Computed values

Calculations on zinc-blende ZnS [F4̄3m, No. 216] (ε_[001] = +1.5%, uniaxial) with LDA yield a theoretical electronic band gap of 2.12 eV. Experimentally, unstrained ZnS (sphalerite, F-43m) has a band gap of 3.6 eV (at Γ). Calculations on half-Heusler ScAuSn [F-43m] (at 1.5 GPa) with GW (G₀W₀@PBE) yield a theoretical electronic band gap of 0.18 eV.